{"compound": "amorphous In-Ga-Zn oxide (In:Ga:Zn = 1:2:1)", "system": "O atom (bonded to 2 Ga and 1 Zn; 2.47 Å from the defect) at an O vacancy holding one H (charge -1; as H on metal; the missing O was bonded to 1 In, 2 Ga and 1 Zn; nearest metals Ga at 1.6 Å, In at 1.8 Å, Ga at 2.1 Å, Zn at 2.6 Å and Zn at 3.6 Å)", "method": "r²SCAN", "remark": "such values missed their lab check; a learned potential made the glass; metals trap two of the electrons, and in HSE06 such forms are almost never as stable as charge +1", "¹⁷O QCC (C_Q) [MHz]": 5.00, "electric-field-gradient (EFG) asymmetry η": 0.45}
{"compound": "amorphous Ga-Zn-O with Ga:Zn = 2:1", "system": "O atom (bonded to 3 Ga; 3.60 Å from the defect) at interstitial H (charge +1; as a hydroxyl; nearest metals Ga at 2.2 Å, Ga at 2.3 Å, Ga at 2.6 Å, Ga at 2.8 Å and Ga at 3.4 Å)", "method": "r²SCAN", "remark": "such values missed their lab check; a learned potential made the glass", "¹⁷O QCC (C_Q) [MHz]": 4.65, "electric-field-gradient (EFG) asymmetry η": 0.39}